Sb2Se2Te (No. 160), Ir_Sb defect (next to 6 Se), 1 in 14; r2SCAN+rVV10; substitution energy 0.5 eV
V6Ge2P (No. 157), neutral Ge_V defect (13-fold site), 27-atom cell, from the pure elements; HSE (remark: doubtful: it includes the strain energy of another functional's geometry); formation energy 2.1 eV
(11-20)-oriented BaRh2Zn surface (No. 160), 10.9 Å film; GGA-PBEsol; work function 3.4 eV
Mg2TiO4 (No. 2); r²SCAN; volume 12 Å³/atom
Sr2CuGaO3S (P4/nmm); r2SCAN+D4 (remark: doubtful: it includes the strain energy of another functional's geometry); formation energy -2.3 eV/atom
ScInAlN3 (C2/c), (010) surface, 14.0 Å film; r²SCAN; electron affinity 4.7 eV
Ge5Si (No. 189); HSE; theoretical smallest direct gap 0.587 eV
Ba4Sr4Ca5 (No. 2), neutral Sr_Ca defect (next to 4 Ba and 8 Ca), 26-atom cell, from the pure elements; r²SCAN; formation energy 0.0 eV
(10-10)-oriented Sc4RuZnGa2 surface (No. 166), 6.7 Å film; r²SCAN; theoretical band gap 0.0 eV
(10-10)-oriented UPdIn surface (No. 189), 6.2 Å film; r2SCAN+SOC; density of states within about 0.2 eV of the Fermi level 0.995 states/eV per atom; largest spin moment on one atom 2.778 μB; largest orbital moment on one atom, in size 1.364 μB
CaZr4Zn5 (No. 123); r2SCAN+rVV10; density of states within about 0.2 eV of the Fermi level 0.350 states/eV per atom
CaSiN2 (I-42d), (110) surface, 7.4 Å film; GGA-PBEsol; electron affinity 1.8 eV
Ga2AlAs3 (P21), neutral As vacancy (next to 1 Al and 3 Ga), 72-atom cell, from the pure elements; HSE (remark: doubtful: it includes the strain energy of another functional's geometry); formation energy 4.0 eV
Na2CdGeSe4 (No. 82), Sb_Ge defect, 1 in 4; HSE; theoretical widest gap near the Fermi level 1.220 eV; theoretical gap between filled and empty levels 0.507 eV; net spin moment of the cell 1 μB; largest spin moment on one atom 0.151 μB
Ca3Mg4 (P63/m); LDA; density of states within about 0.4 eV of the Fermi level 0.830 states/eV per atom
(100)-oriented Cd5OS4 surface (No. 119), 8.1 Å film; r2SCAN+D3(BJ) (remark: doubtful: the cells may differ in a second way, such as a distortion that only some of them made, so their differences needn't come from the stated change); electron affinity 4.4 eV
ScCu5 (No. 191), Pd_Cu defect (6-fold site), 10% Pd; r²SCAN; density of states within about 0.4 eV of the Fermi level 0.502 states/eV per atom
In3Al3P4As2 (No. 156), S_P defect (site 4 of 4), 1 in 12; r²SCAN; substitution energy 0.4 eV
Ti5Zn4Al (No. 123); r²SCAN (remark: doubtful); elastic constant C44 112.1 GPa; largest spin moment on one atom 0.817 μB; Poisson's ratio (Hill average) 0.253
YNiAl3 (Pnma); HSEsol; density of states within about 0.4 eV of the Fermi level 0.352 states/eV per atom
Ta2MoCo9 (No. 164); EAM (force field); bulk modulus 196 GPa
K2MnReF12 (No. 166); r²SCAN; largest spin moment on one atom 2.767 μB
Mg2ZnNiO4 (Pm); r²SCAN; magnetic moment 0.2 μB/atom
Na7PbLi8S8 (No. 8), middle pair; PBEsol0 (remark: doubtful); theoretical widest gap near the Fermi level 2.228 eV